First-principles data

1. rhombohedral Be2(BO3)F in R-3c, absolute temperature 600 K: r²SCAN percent 4-phonon contribution to τ⁻¹ of heat-carrying phonons 20, percent of lattice heat conduction due to interband phonon tunneling 12
2. trigonal Hg4CdS5 in P3m1: r²SCAN+SOC (remark: The undoped crystal's own electrons and holes change the coefficient by 10 μV/K or more up to 10¹⁹ per cm³ at 300 K, up to 10²⁰ at 600 K and up to 10²⁰ at 900 K, and the second set's often at heavier doping and lower temperature too. Those values, of which some even have their sign reversed, hang on the gap, and on giving electrons and holes the same relaxation time. r2SCAN usually makes a gap too narrow) S_c (undoped, 300 K) -167 μV/K, S_c (undoped, 600 K) -132 μV/K, S_c (undoped, 900 K) -101 μV/K
3. orthorhombic Ca2IrSi3 in Fmmm, Mössbauer hyperfine parameters of 193Ir: r²SCAN quadrupole splitting ΔE_Q of Ir 5.78 mm/s, principal EFG component V_zz at the Ir site 37.5 ×10²¹ V/m², asymmetry parameter η of the Ir EFG tensor 0.01
4. orthorhombic TiFeSi in Pnma: r²SCAN spin wave stiffness D 534 meV Å², exchange constant A 11 pJ/m